[evGW0 from r²SCAN] BaAlH5 (Pna21): Eg^dir (evGW₀) = 5.16 eV
[DFT-r2SCAN] Ag2BaF4 (I4_1/a): E_form = -2.4 eV per atom
[DFT-r2SCAN] hexagonal La2O3 (P-3m1): ρ_calc = 6.58 g cm⁻³, formation energy with respect to competing phases = -446 meV atom⁻¹, energy of cohesion = 6.96 eV per atom [measured: density = 6.57 g/cm³ (hexagonal La2O3 type, X-ray density from lattice constants, X-ray diffraction), cohesive energy = 7.052 eV per atom (heats of formation)]
[a fit to the RPA's screening (on r²SCAN's bands)] Al4SiO8 (C2/m): inverse screening length μ = 1.47 Å⁻¹
[DFT-r2SCAN] B2GeMg2Rh5 (P4/mbm): shear modulus μ = 99 GPa, Young modulus = 257 GPa
[r²SCAN+rVV10] CdCu2In2Se5 (Cm): shear modulus μ = 20 GPa, Young modulus = 55 GPa
[DFT-r2SCAN] Cu3PbS4 (I-42m), (112) face: E_ads(O) from r2SCAN = 1.61 eV, r2SCAN-calculated adsorption energy E_ads for OH = 0.60 eV, atomic oxygen adsorption energy minus OH adsorption energy from the r²SCAN meta-GGA = 1.02 eV
[DFT-HSE06] Ba3Bi3Sc (Cmce): calculated band gap = 1.2 eV
[DFT-r2SCAN] CuSn3Sr (Cmmm): volume per atom = 26 Å³ per atom
[DFT-r2SCAN] Sc4SiTe3 (P6_3/mmc): K0 = 70 GPa
[the study of a defect (r²SCAN+rVV10, against HSE06's band edges)] high-temperature GeS2, vanadium substitutional on Ge: energy of formation of the defect with the Fermi energy at the gap centre, in the growth limit that favours it = 0.87 eV
[r²SCAN+rVV10] Mg3MoO6 (R-3), (11-20) face: surface energy σ = 1.2 J m-2
[DFT-r2SCAN] AuFePd2 (P4/mmm), neutral Va_Au: change in total cell magnetization due to one vacancy = 0.36 μB
[r²SCANh] LaCu3Cr4O12 (Im-3): total magnetic moment per atom = 0.0 μ_B/atom
[r²SCAN+rVV10] AsTe2Y3 (I4/mmm): elongation of the equilibrium morphology = 1, equilibrium morphology flatness = 1.57, fractional area of the dominant set of symmetry-equivalent faces on the Wulff polyhedron = 56 %, average surface energy γ_avg of the Wulff particle = 0.55 J m-2, formation energy of a 5 nm nanoparticle = -1.532 eV per atom, sphericity of the Wulff shape = 0.79
[r²SCAN+rVV10] As3Ba3In (Cmce): ρ_calc = 5.21 g cm⁻³, formation energy with respect to competing phases = 22 meV atom⁻¹, energy of cohesion = 3.86 eV per atom
[RPBE] Zr3O2 (R-3c), (11-23) surface: hydrogen adsorption energy calculated with the RPBE functional = -0.995 eV
[DFT-r2SCAN] GdLiTe2 (P3m1): ρ_calc = 5.40 g cm⁻³, formation energy with respect to competing phases = 15 meV atom⁻¹, energy of cohesion = 4.03 eV per atom
[DFT-r2SCAN] C16HfNb8Ti7 (P-1): volume per atom = 11 Å³ per atom
[RPBE] BaPd2Zn2 (I4/mmm), (001) face (remark: on (001), next to Ba and Pd): dissociation barrier of adsorbed O2 (RPBE) = 0.225 eV, ETS for O2 dissociation in RPBE = -2.93 eV, E_ads(dissociated O2, adjacent fragments, RPBE) = -5.47 eV
[r²SCAN+rVV10] AuInSe2 (I-42m): total magnetic moment per atom = 0.0 μ_B/atom
[r²SCAN+rVV10] KLuTe3Zn (Cmcm), (130) face: surface energy σ = 0.4 J m-2
[DFT-r2SCAN] Ca2O4Ru (P2_1/c): calculated band gap = 0.0 eV
[r²SCAN+rVV10] Ag2GeS2Se (Cc): ρ_calc = 5.22 g cm⁻³, formation energy with respect to competing phases = 24 meV atom⁻¹, energy of cohesion = 3.46 eV per atom